Calculated properties

crystal & method & calculated bandgap energy [eV] & lab value \\
\hline
tetragonal Ru2Ge3 & HSE & 0.8 & band gap 0.34 eV (tetragonal (high-temperature), high-temperature phase, from resistivity, resistivity vs temperature) \\